DFT results

L12 FePd3 [Pm-3m]; PBEsol+SOC; electronic density of states near the Fermi level (within about 0.4 eV) 1.042 states/eV per atom; maximum atom-resolved spin moment 3.245 Bohr magnetons; largest orbital moment magnitude on any atom 0.074 Bohr magnetons; vs experiment: ordered moment = 2.86 μB (for Fe, ordered alloy, neutron diffraction)
ZrTi₂Sn₂S₁₀, As_S (next to 3 Ti) in a sheet, 1 in 30; N12 (remark: doubtful); work function Φ 5.91 eV
Ir3Ga2Al [P4/mmm], Sn substituting for Ga, 1 in 8; AM05 (remark: doubtful: the average over energy may be far from the value at the Fermi level itself, and can even change the other way); electronic density of states near the Fermi level (within about 0.4 eV) 0.278 states/eV per atom
Sr2ScTiO6 [C2/m], neutral O interstitial, 30-atom cell, from the pure elements; HSE06 (remark: doubtful: it includes the strain energy of another functional's geometry); E_form -0.58 eV
NbPd9Ag2 [P4/mmm], neutral Ag-on-Pd antisite (site 2 of 4), 24-atom cell, from the pure elements; HSE06 (remark: doubtful: it includes the strain energy of another functional's geometry); E_form -0.15 eV
KNaZnSe₂(001) [C2/c, #15], 5.4 Å film; r²SCAN+D3(BJ); electron affinity (EA) 2.25 eV
Cs₂KIrBr₆ [Fm3̄m, #225], Pd_Ir, 1 in 4; SCAN0; net spin magnetization integrated over the cell 1 Bohr magnetons; maximum atom-resolved spin moment 0.582 Bohr magnetons
ordered PtSe₁.₅Te₀.₂₅S₀.₂₅ [Cm, #8]; r²SCAN+D3(BJ); V/N 21.1 Å3/atom
HfTiZnGa [I-4m2], (100) surface, 4.1 Å film; HSE06; calculated E_gap 0.00 eV
MgAg₂TeSe₄ [Imma, #74], neutral Se_Ag (site 1 of 2), 32-atom cell, from the pure elements; LAK (remark: doubtful: it includes the strain energy of another functional's geometry); E_form 1.04 eV
BiSbTe₃ [Pmn2₁, #31], 2D slab, 2 layers; rVV10; electron affinity (EA) 4.37 eV
MgYAu₂(101̄0) [P6₃/mmc, #194], 4.0 Å film; LDA; work function Φ 3.43 eV